Relaxed structures from a DFT study of SiH3 adsorbed on Si-terminated TaSi2(10-12) precovered with 6.5 I per nm²

They can include metastable forms and reference structures, such as a clean host or a free molecule. Learned potentials proposed many of the starting structures, and made any amorphous part.

A slab (H3I10Si61Ta27), relaxed in rev-vdW-DF2 with the first 45 atoms held:
101
Lattice="14.3049 0 0 -4.6427 10.6756 0 0 0 25" pbc="T T F"
Si 10.787 1.638 6
Si 6.519 2.264 6.038
Si -0.298 5.197 6
Si 9.74 5.822 6.038
Si 2.923 8.755 6
Si -1.344 9.381 6.038
Si 13.721 0.529 6.488
Si 2.636 4.087 6.488
Si 5.857 7.646 6.488
Ta 8.317 0.564 6.88
Si 4.068 1.101 6.86
Ta 11.538 4.123 6.88
Si 7.289 4.66 6.86
Ta 0.454 7.681 6.88
Si 10.509 8.218 6.86
Ta 0.257 3.004 7.31
Ta 3.478 6.563 7.31
Ta 6.698 10.121 7.31
Ta 1.67 0.107 7.74
Ta 4.891 3.665 7.74
Ta 8.112 7.224 7.74
Si 9.069 3.049 7.759
Si -2.015 6.607 7.759
Si 1.205 10.166 7.759
Si 12.182 1.921 8.132
Si 1.098 5.48 8.132
Si 4.319 9.038 8.132
Si 6.761 2.045 8.581
Si 2.493 2.671 8.62
Si 9.981 5.604 8.581
Si 5.714 6.229 8.62
Si -1.103 9.162 8.581
Si 8.935 9.788 8.62
Si 9.695 0.936 9.069
Si -1.389 4.494 9.069
Si 1.831 8.053 9.069
Si 0.042 1.508 9.442
Si 3.263 5.067 9.442
Si 6.483 8.625 9.442
Ta 4.291 0.971 9.461
Ta 7.512 4.53 9.461
Ta 10.733 8.088 9.461
Ta 10.536 3.411 9.891
Ta -0.548 6.97 9.891
Ta 2.672 10.528 9.891
Ta 11.949 0.512 10.284
Si 5.042 3.466 10.33
Ta 0.869 4.064 10.265
Si 8.25 7.016 10.316
Ta 4.093 7.643 10.345
Si -2.789 10.574 10.33
Si 8.171 2.297 10.69
Si 11.388 5.885 10.681
Si 0.272 9.445 10.695
Si 12.786 3.082 11.124
Si 2.691 2.421 11.248
Si 1.717 6.646 11.211
Si 9.145 9.569 11.196
Si 4.928 10.25 11.156
Si 5.849 6.02 11.349
Si 5.65 1.354 11.711
Si 8.91 4.948 11.71
Si -2.208 8.458 11.733
Ta 0.252 1.42 11.966
Ta 3.427 4.915 12.021
Ta 6.769 8.569 11.956
Si 10.445 1.882 12.101
Si -0.711 5.419 12.146
Si 2.381 9.009 12.079
Ta 6.559 3.74 12.414
Ta 9.725 7.369 12.398
Ta 3.351 0.188 12.478
Ta 7.944 0.888 12.836
Ta 11.186 4.389 12.792
Ta 0.023 7.95 12.797
Si 12.233 0.375 12.896
Si 1.067 3.794 12.876
Si 4.482 8.439 13.024
Si -3.684 9.935 13.105
Si 4.089 2.748 13.238
Si 7.394 6.324 13.275
Si 8.921 3.195 13.408
Si -2.307 6.697 13.492
Si 13.027 2.756 13.713
Si 1.075 10.2 13.715
Si 1.341 5.971 13.839
Si 5.456 10.436 13.999
H 2.907 0.042 14.379
I 3.951 6.326 14.53
Si 3.073 1.55 14.961
I 9.48 8.757 15.041
I 6.556 2.421 15.062
H 1.662 1.851 15.316
I 10.162 3.996 15.498
I -1.222 7.808 15.48
I 7.162 6.241 15.865
I 13.261 1.874 16.105
I 1.781 9.642 16.147
H 3.89 1.242 16.168
I 1.128 4.981 16.253
I 5.765 9.946 16.442

A slab (H3I10Si61Ta27), relaxed in rev-vdW-DF2 with the first 45 atoms held:
101
Lattice="14.3049 0 0 -4.6427 10.6756 0 0 0 25" pbc="T T F"
Si 10.787 1.638 6
Si 6.519 2.264 6.038
Si -0.298 5.197 6
Si 9.74 5.822 6.038
Si 2.923 8.755 6
Si -1.344 9.381 6.038
Si 13.721 0.529 6.488
Si 2.636 4.087 6.488
Si 5.857 7.646 6.488
Ta 8.317 0.564 6.88
Si 4.068 1.101 6.86
Ta 11.538 4.123 6.88
Si 7.289 4.66 6.86
Ta 0.454 7.681 6.88
Si 10.509 8.218 6.86
Ta 0.257 3.004 7.31
Ta 3.478 6.563 7.31
Ta 6.698 10.121 7.31
Ta 1.67 0.107 7.74
Ta 4.891 3.665 7.74
Ta 8.112 7.224 7.74
Si 9.069 3.049 7.759
Si -2.015 6.607 7.759
Si 1.205 10.166 7.759
Si 12.182 1.921 8.132
Si 1.098 5.48 8.132
Si 4.319 9.038 8.132
Si 6.761 2.045 8.581
Si 2.493 2.671 8.62
Si 9.981 5.604 8.581
Si 5.714 6.229 8.62
Si -1.103 9.162 8.581
Si 8.935 9.788 8.62
Si 9.695 0.936 9.069
Si -1.389 4.494 9.069
Si 1.831 8.053 9.069
Si 0.042 1.508 9.442
Si 3.263 5.067 9.442
Si 6.483 8.625 9.442
Ta 4.291 0.971 9.461
Ta 7.512 4.53 9.461
Ta 10.733 8.088 9.461
Ta 10.536 3.411 9.891
Ta -0.548 6.97 9.891
Ta 2.672 10.528 9.891
Ta 11.955 0.529 10.323
Si 5.053 3.436 10.309
Ta 0.873 4.082 10.331
Si 8.274 7.041 10.317
Ta 4.092 7.657 10.296
Si -2.821 10.587 10.345
Si 8.172 2.304 10.699
Si 11.353 5.878 10.666
Si 0.324 9.444 10.705
Si 1.722 6.703 11.128
Si 12.788 3.067 11.239
Si 5.935 6.033 11.202
Si 4.915 10.215 11.166
Si 2.639 2.429 11.267
Si 9.135 9.57 11.293
Si 8.924 4.907 11.573
Si -2.164 8.496 11.711
Si 5.705 1.333 11.778
Ta 0.254 1.364 11.977
Ta 3.552 5.027 11.952
Si -0.804 5.427 12.022
Ta 6.719 8.554 11.994
Si 2.55 9.054 12.131
Si 10.318 1.907 12.155
Ta 3.39 0.196 12.414
Ta 6.557 3.839 12.372
Ta 9.774 7.294 12.485
Ta 11.119 4.469 12.85
Ta 0.136 7.946 12.827
Ta 7.976 0.928 12.888
Si 1.248 4.784 12.948
Si 4.369 7.559 12.913
Si 12.158 0.353 12.976
Si 4.222 2.807 13.057
Si 7.382 6.333 13.19
Si -3.701 9.896 13.301
Si -2.185 6.761 13.437
Si 8.781 3.404 13.616
Si 5.176 9.877 13.763
Si 1.149 10.2 13.75
Si 2.301 6.757 13.933
Si 12.185 2.469 14.079
H 9.895 7.362 14.353
I 0.578 2.814 14.525
Si 9.502 5.619 14.518
H 11.12 4.887 14.675
I 5.985 5.186 15.05
I 3.738 1.4 15.16
I -1.058 7.559 15.511
I 8.17 1.879 15.648
I 9.965 9.926 15.784
H 9.46 5.775 16.005
I 5.756 9.144 16.128
I 2.512 5.803 16.292
I 1.731 9.625 16.26
I 11.859 2.268 16.596

A slab (H3I10Si61Ta27), relaxed in rev-vdW-DF2 with the first 45 atoms held:
101
Lattice="14.3049 0 0 -4.6427 10.6756 0 0 0 25" pbc="T T F"
Si 10.787 1.638 6
Si 6.519 2.264 6.038
Si -0.298 5.197 6
Si 9.74 5.822 6.038
Si 2.923 8.755 6
Si -1.344 9.381 6.038
Si 13.721 0.529 6.488
Si 2.636 4.087 6.488
Si 5.857 7.646 6.488
Ta 8.317 0.564 6.88
Si 4.068 1.101 6.86
Ta 11.538 4.123 6.88
Si 7.289 4.66 6.86
Ta 0.454 7.681 6.88
Si 10.509 8.218 6.86
Ta 0.257 3.004 7.31
Ta 3.478 6.563 7.31
Ta 6.698 10.121 7.31
Ta 1.67 0.107 7.74
Ta 4.891 3.665 7.74
Ta 8.112 7.224 7.74
Si 9.069 3.049 7.759
Si -2.015 6.607 7.759
Si 1.205 10.166 7.759
Si 12.182 1.921 8.132
Si 1.098 5.48 8.132
Si 4.319 9.038 8.132
Si 6.761 2.045 8.581
Si 2.493 2.671 8.62
Si 9.981 5.604 8.581
Si 5.714 6.229 8.62
Si -1.103 9.162 8.581
Si 8.935 9.788 8.62
Si 9.695 0.936 9.069
Si -1.389 4.494 9.069
Si 1.831 8.053 9.069
Si 0.042 1.508 9.442
Si 3.263 5.067 9.442
Si 6.483 8.625 9.442
Ta 4.291 0.971 9.461
Ta 7.512 4.53 9.461
Ta 10.733 8.088 9.461
Ta 10.536 3.411 9.891
Ta -0.548 6.97 9.891
Ta 2.672 10.528 9.891
Ta 11.947 0.517 10.265
Si 5.039 3.456 10.314
Ta 0.857 4.078 10.287
Si 8.267 7.003 10.322
Ta 4.091 7.635 10.276
Si -2.798 10.567 10.325
Si 8.174 2.32 10.686
Si 11.407 5.879 10.704
Si 0.319 9.435 10.695
Si 12.776 3.101 11.145
Si 1.697 6.629 11.148
Si 4.912 10.179 11.132
Si 2.67 2.434 11.185
Si 9.103 9.556 11.221
Si 5.884 6.023 11.283
Si 5.668 1.353 11.744
Si 8.902 4.916 11.739
Si -2.2 8.466 11.776
Ta 0.237 1.429 11.959
Ta 3.481 4.978 12.007
Ta 6.703 8.534 11.989
Si 10.399 1.862 12.173
Si -0.63 5.422 12.196
Si 2.563 8.978 12.198
Ta 6.53 3.786 12.405
Ta 9.738 7.36 12.409
Ta 3.3 0.231 12.478
Ta 7.952 0.839 12.793
Ta 11.167 4.379 12.825
Ta 0.087 7.952 12.809
Si 12.19 0.341 12.866
Si 4.409 7.468 12.937
Si 1.213 3.741 12.973
Si -3.709 9.944 13.122
Si 4.112 2.693 13.157
Si 7.367 6.322 13.292
Si 8.815 3.16 13.501
Si -2.235 6.674 13.496
Si 0.979 10.266 13.505
Si 12.932 2.633 13.702
Si 5.316 10.107 13.732
Si 2.032 6.489 13.822
H 6.416 4.103 14.315
Si 4.98 3.799 14.941
H 4.357 5.136 15.101
I 9.561 8.676 15.05
I 2.822 0.686 15.304
I 6.848 0.62 15.486
I 10.077 4.047 15.531
I -0.972 7.651 15.515
I 1.233 4.543 15.583
I 7.013 6.418 15.857
I 3.194 7.612 15.95
I 13.334 1.907 16.135
I 5.851 10.162 16.218
H 5.353 3.205 16.258

A slab (H3I10Si61Ta27), relaxed in rev-vdW-DF2 with the first 45 atoms held:
101
Lattice="14.3049 0 0 -4.6427 10.6756 0 0 0 25" pbc="T T F"
Si 10.787 1.638 6
Si 6.519 2.264 6.038
Si -0.298 5.197 6
Si 9.74 5.822 6.038
Si 2.923 8.755 6
Si -1.344 9.381 6.038
Si 13.721 0.529 6.488
Si 2.636 4.087 6.488
Si 5.857 7.646 6.488
Ta 8.317 0.564 6.88
Si 4.068 1.101 6.86
Ta 11.538 4.123 6.88
Si 7.289 4.66 6.86
Ta 0.454 7.681 6.88
Si 10.509 8.218 6.86
Ta 0.257 3.004 7.31
Ta 3.478 6.563 7.31
Ta 6.698 10.121 7.31
Ta 1.67 0.107 7.74
Ta 4.891 3.665 7.74
Ta 8.112 7.224 7.74
Si 9.069 3.049 7.759
Si -2.015 6.607 7.759
Si 1.205 10.166 7.759
Si 12.182 1.921 8.132
Si 1.098 5.48 8.132
Si 4.319 9.038 8.132
Si 6.761 2.045 8.581
Si 2.493 2.671 8.62
Si 9.981 5.604 8.581
Si 5.714 6.229 8.62
Si -1.103 9.162 8.581
Si 8.935 9.788 8.62
Si 9.695 0.936 9.069
Si -1.389 4.494 9.069
Si 1.831 8.053 9.069
Si 0.042 1.508 9.442
Si 3.263 5.067 9.442
Si 6.483 8.625 9.442
Ta 4.291 0.971 9.461
Ta 7.512 4.53 9.461
Ta 10.733 8.088 9.461
Ta 10.536 3.411 9.891
Ta -0.548 6.97 9.891
Ta 2.672 10.528 9.891
Ta 11.955 0.533 10.269
Si 5.055 3.466 10.306
Ta 0.849 4.078 10.262
Si 8.258 6.995 10.319
Ta 4.082 7.639 10.333
Si -2.81 10.549 10.309
Si 8.197 2.321 10.679
Si 11.392 5.879 10.701
Si 0.321 9.433 10.684
Si 2.579 2.399 11.146
Si 12.764 3.09 11.141
Si 4.921 10.193 11.137
Si 5.922 6.019 11.234
Si 1.708 6.633 11.17
Si 9.082 9.539 11.208
Si 5.741 1.297 11.682
Si 8.91 4.912 11.729
Si -2.204 8.451 11.749
Ta 0.221 1.408 11.963
Ta 6.7 8.53 11.998
Ta 3.479 4.977 12.093
Si 10.396 1.882 12.184
Si -0.642 5.415 12.208
Si 2.547 9.002 12.155
Ta 3.308 0.217 12.418
Ta 6.535 3.786 12.38
Ta 9.726 7.358 12.407
Ta 7.962 0.855 12.806
Ta 11.17 4.382 12.834
Ta 0.055 7.954 12.784
Si 12.212 0.387 12.868
Si 4.13 2.607 12.917
Si 1.112 3.769 12.89
Si 4.479 7.461 13.009
Si -3.707 9.921 13.083
Si 7.378 6.308 13.305
Si 8.797 3.184 13.525
Si -2.263 6.695 13.494
Si 0.984 10.248 13.492
Si 13.027 2.745 13.729
Si 5.39 10.181 13.729
Si 1.592 6.074 13.818
I 4.877 4.261 14.717
I 9.542 8.742 15.042
I 2.86 0.966 15.192
I 6.814 0.634 15.497
I 10.145 3.981 15.544
I 3.554 7.681 15.466
I -1.076 7.834 15.494
Si 1.171 5.222 16.008
I 7.199 6.387 15.955
I -0.803 1.982 16.117
H -0.245 4.79 16.131
I 5.958 10.276 16.221
H 2.077 4.057 16.272
H 1.424 6.257 17.058

A slab (H3I10Si61Ta27), relaxed in rev-vdW-DF2 with the first 45 atoms held:
101
Lattice="14.3049 0 0 -4.6427 10.6756 0 0 0 25" pbc="T T F"
Si 10.787 1.638 6
Si 6.519 2.264 6.038
Si -0.298 5.197 6
Si 9.74 5.822 6.038
Si 2.923 8.755 6
Si -1.344 9.381 6.038
Si 13.721 0.529 6.488
Si 2.636 4.087 6.488
Si 5.857 7.646 6.488
Ta 8.317 0.564 6.88
Si 4.068 1.101 6.86
Ta 11.538 4.123 6.88
Si 7.289 4.66 6.86
Ta 0.454 7.681 6.88
Si 10.509 8.218 6.86
Ta 0.257 3.004 7.31
Ta 3.478 6.563 7.31
Ta 6.698 10.121 7.31
Ta 1.67 0.107 7.74
Ta 4.891 3.665 7.74
Ta 8.112 7.224 7.74
Si 9.069 3.049 7.759
Si -2.015 6.607 7.759
Si 1.205 10.166 7.759
Si 12.182 1.921 8.132
Si 1.098 5.48 8.132
Si 4.319 9.038 8.132
Si 6.761 2.045 8.581
Si 2.493 2.671 8.62
Si 9.981 5.604 8.581
Si 5.714 6.229 8.62
Si -1.103 9.162 8.581
Si 8.935 9.788 8.62
Si 9.695 0.936 9.069
Si -1.389 4.494 9.069
Si 1.831 8.053 9.069
Si 0.042 1.508 9.442
Si 3.263 5.067 9.442
Si 6.483 8.625 9.442
Ta 4.291 0.971 9.461
Ta 7.512 4.53 9.461
Ta 10.733 8.088 9.461
Ta 10.536 3.411 9.891
Ta -0.548 6.97 9.891
Ta 2.672 10.528 9.891
Ta 11.959 0.53 10.285
Si 5.041 3.443 10.303
Ta 0.854 4.075 10.274
Si 8.27 7.029 10.293
Ta 4.069 7.655 10.346
Si -2.825 10.551 10.318
Si 8.187 2.308 10.684
Si 11.413 5.88 10.686
Si 0.32 9.431 10.703
Si 12.769 3.067 11.136
Si 5.862 5.976 11.081
Si 2.628 2.423 11.19
Si 1.692 6.637 11.172
Si 4.935 10.185 11.155
Si 9.109 9.592 11.274
Si 8.974 4.859 11.642
Si 5.691 1.296 11.717
Si -2.173 8.457 11.708
Ta 0.25 1.412 11.999
Ta 3.508 4.991 12.081
Ta 6.709 8.525 12.108
Si 10.409 1.868 12.206
Si -0.689 5.424 12.198
Si 2.536 9.015 12.154
Ta 3.286 0.229 12.389
Ta 6.514 3.769 12.394
Ta 9.735 7.348 12.368
Ta 7.958 0.853 12.797
Ta 11.162 4.405 12.81
Ta 0.061 7.94 12.83
Si 12.244 0.43 12.922
Si 1.085 3.828 12.886
Si 7.369 6.133 12.928
Si 4.142 2.7 13.017
Si 4.479 7.392 13.014
Si -3.695 9.839 13.278
Si 8.794 3.182 13.489
Si -2.317 6.74 13.509
Si 0.979 10.245 13.51
Si -1.221 2.912 13.737
Si 1.672 6.081 13.751
Si 5.33 10.205 13.832
H 6.231 3.715 14.27
Si 5.061 4.921 14.332
I 8.076 7.758 14.752
I 3.115 1.563 15.039
H 5.797 5.997 15.074
I 3.927 8.2 15.438
I 6.82 0.742 15.488
H 4.402 4.188 15.453
I 9.941 4.223 15.512
I -1.07 7.685 15.516
I -4.049 10.032 15.873
I 10.913 0.231 16.163
I -0.779 2.909 16.227
I 1.879 5.414 16.247

A slab (I10Si60Ta27), relaxed in rev-vdW-DF2 with the first 45 atoms held:
97
Lattice="14.3049 0 0 -4.6427 10.6756 0 0 0 25" pbc="T T F"
Si 10.787 1.638 6
Si 6.519 2.264 6.038
Si -0.298 5.197 6
Si 9.74 5.822 6.038
Si 2.923 8.755 6
Si -1.344 9.381 6.038
Si 13.721 0.529 6.488
Si 2.636 4.087 6.488
Si 5.857 7.646 6.488
Ta 8.317 0.564 6.88
Si 4.068 1.101 6.86
Ta 11.538 4.123 6.88
Si 7.289 4.66 6.86
Ta 0.454 7.681 6.88
Si 10.509 8.218 6.86
Ta 0.257 3.004 7.31
Ta 3.478 6.563 7.31
Ta 6.698 10.121 7.31
Ta 1.67 0.107 7.74
Ta 4.891 3.665 7.74
Ta 8.112 7.224 7.74
Si 9.069 3.049 7.759
Si -2.015 6.607 7.759
Si 1.205 10.166 7.759
Si 12.182 1.921 8.132
Si 1.098 5.48 8.132
Si 4.319 9.038 8.132
Si 6.761 2.045 8.581
Si 2.493 2.671 8.62
Si 9.981 5.604 8.581
Si 5.714 6.229 8.62
Si -1.103 9.162 8.581
Si 8.935 9.788 8.62
Si 9.695 0.936 9.069
Si -1.389 4.494 9.069
Si 1.831 8.053 9.069
Si 0.042 1.508 9.442
Si 3.263 5.067 9.442
Si 6.483 8.625 9.442
Ta 4.291 0.971 9.461
Ta 7.512 4.53 9.461
Ta 10.733 8.088 9.461
Ta 10.536 3.411 9.891
Ta -0.548 6.97 9.891
Ta 2.672 10.528 9.891
Ta 11.953 0.531 10.311
Si 5.053 3.43 10.321
Ta 0.874 4.088 10.334
Si 8.287 7.027 10.314
Ta 4.093 7.647 10.296
Si -2.802 10.582 10.348
Si 8.168 2.31 10.691
Si 11.358 5.885 10.653
Si 0.326 9.432 10.72
Si 1.724 6.705 11.123
Si 4.908 10.219 11.146
Si 5.921 6.018 11.218
Si 9.139 9.583 11.249
Si 2.647 2.443 11.294
Si 12.782 3.079 11.258
Si 8.87 4.953 11.696
Si 5.703 1.334 11.779
Si -2.16 8.453 11.782
Ta 3.547 5.023 11.946
Ta 0.252 1.381 11.977
Si -0.853 5.455 12.032
Ta 6.71 8.57 11.963
Si 10.32 1.891 12.107
Si 2.554 9.03 12.134
Ta 3.412 0.191 12.428
Ta 6.586 3.811 12.374
Ta 9.769 7.371 12.428
Ta 11.084 4.427 12.768
Ta 7.973 0.9 12.873
Si 4.407 7.543 12.897
Ta 0.149 7.901 12.856
Si 12.142 0.43 12.979
Si 1.232 4.915 12.954
Si 4.246 2.833 13.088
Si 7.427 6.396 13.113
Si -3.617 9.936 13.151
Si 8.92 3.274 13.608
Si -2.29 6.652 13.554
Si 5.216 9.886 13.735
Si 1.155 10.178 13.763
Si 2.389 6.78 13.97
Si 12.115 2.55 14.177
I 0.544 2.855 14.5
I 6.542 5.094 15.11
I 9.592 8.695 15.13
I 3.732 1.411 15.177
I -0.956 7.445 15.539
I 8.237 1.747 15.648
I 5.699 9.079 16.107
I 2.77 5.792 16.272
I 1.701 9.599 16.302
I 11.977 2.092 16.683
